Computed values

Crystal	Symmetry	Method	Result
monoclinic MoGaO3	No. 15	r2SCAN+U shifted to the HSE06 gap	refractive index at 589 nm in a direction 10° from the a axis 2.04; refractive index at 22° from [001] at a wavelength of 589 nm 2.07; index of refraction at 13° to the b-axis for a wavelength of 589 nm 2.09
ScAgGa2	P4/mmm	r2SCAN meta-GGA	enthalpy of formation -0.40 eV atom⁻¹
tetragonal Na3CmF8	No. 139	r2SCAN meta-GGA	absorptive part of the interband relative permittivity at 0.5 eV 0.55; absorptive part of the interband relative permittivity at 0.75 eV 2.8; absorptive part of the interband relative permittivity at 1 eV 2.7; absorptive part of the interband relative permittivity at 1.25 eV 1.3; absorptive part of the interband relative permittivity at 1.5 eV 0.79; absorptive part of the interband relative permittivity at 2 eV 0.82
trigonal DySmCF2	No. 156	r2SCAN meta-GGA	conduction-band effective mass 0.56 m_0
orthorhombic scandium monosilicide	No. 62	r2SCAN meta-GGA	Sc 3d PDOS at EF (states/eV/Sc atom) 0.68; Si 3p PDOS at EF (states/eV/Si atom) 0.13
orthorhombic ZnBi2F11	No. 72	r2SCAN meta-GGA	absorptive part of the interband relative permittivity at 0.5 eV 5.1; absorptive part of the interband relative permittivity at 0.75 eV 1.5; absorptive part of the interband relative permittivity at 1 eV 0.59; absorptive part of the interband relative permittivity at 1.25 eV 0.25; absorptive part of the interband relative permittivity at 1.5 eV 0.08; absorptive part of the interband relative permittivity at 2 eV 0.05
tetragonal SnIn2Y5	No. 140	r2SCAN meta-GGA	Js 0.053 T; DOS spin polarization at EF 66 %
monoclinic CaZn2O10P2	No. 15	r2SCAN meta-GGA	electron DOS effective mass 29 m_0; Nc at 300 K 3.9e+21 per cm³; energy difference from the first conduction band to the next with the same spin 0.20 eV; mh* 12 m_0; hole density-of-states effective mass 18 m_0; effective valence band density of states (300 K) 2e+21 per cm³
Zr4PtZn	I422	r2SCAN meta-GGA	bulk modulus K 125 GPa
C15H12N4O	P-1	r2SCAN+rVV10	formation energy relative to the convex hull 270 meV per atom; crystal binding energy relative to isolated atoms 5.17 eV atom⁻¹; density 1.52 g/cc
AcRhRuO6	P312	HSE06 hybrid DFT	calculated Eg (direct) 1.33 eV
tetragonal GaMn2Hf2	No. 127	r2SCAN meta-GGA	magnitude of the Hf spin magnetic moment with spin-orbit coupling 0.25 μ_B; magnitude of the Mn spin magnetic moment with spin-orbit coupling 3.04 μ_B; total spin moment (SOC included) 5.19 μB per formula unit
Co4Ga3Ge	R3	r2SCAN meta-GGA	Js 0.38 T; DOS spin polarization at EF -72 %
V2MnGa	Immm	r2SCAN meta-GGA	maximum spin moment within an atomic sphere 3.04 μ_B
tetragonal RuSc2Si2	No. 127	r2SCAN meta-GGA	absorptive part of the interband relative permittivity at 0.5 eV 41; absorptive part of the interband relative permittivity at 0.75 eV 21; absorptive part of the interband relative permittivity at 1 eV 20; absorptive part of the interband relative permittivity at 1.25 eV 19; absorptive part of the interband relative permittivity at 1.5 eV 14; absorptive part of the interband relative permittivity at 2 eV 19
triclinic C7H10N6O8S	No. 2	r2SCAN+rVV10	electron DOS effective mass 11 m_0; Nc at 300 K 9.6e+20 per cm³; energy of the next conduction band above the lowest one 0.02 eV; mh* 41 m_0; hole density-of-states effective mass 16 m_0; effective valence band density of states (300 K) 1.5e+21 per cm³